First-principles data

- B-tantalum pentoxide, Rh-for-Ta substitution: DFT-HSE06 (remark: this charge state isn't settled) d$_{min}$(Rh–O), q = -3 1.97 Å, off-centre displacement of the Rh atom at charge -3 0.17 Å